DD-RSH-CAM gives Al_Ba in rhombohedral barium metatitanate (remark: this charge state isn't settled) a shortest Al–O separation, defect charge +1 of 1.81 Å, an Al dopant offset from the lattice site at q = +1 of 1.43 Å, a shortest Al–O separation, defect charge 0 of 1.80 Å, an Al dopant offset from the lattice site at q = 0 of 1.41 Å, a shortest Al–O separation, defect charge -1 of 1.83 Å and an Al dopant offset from the lattice site at q = -1 of 1.08 Å.

HSE predicts that Alᵢ in ordered Hf₀.₅Zr₀.₅O₂ (space group P1̄) (ordered alloy) (remark: this charge state isn't settled) has a shortest Al–O separation, defect charge +3 of 1.78 Å and a shortest Al–O separation, defect charge +1 of 1.77 Å.

HSE gives Al_Zr in polar orthorhombic zirconium(IV) oxide a shortest Al–O separation, defect charge +1 of 1.84 Å, an Al dopant offset from the lattice site at q = +1 of 0.47 Å, a shortest Al–O separation, defect charge -1 of 1.91 Å and an Al dopant offset from the lattice site at q = -1 of 0.26 Å.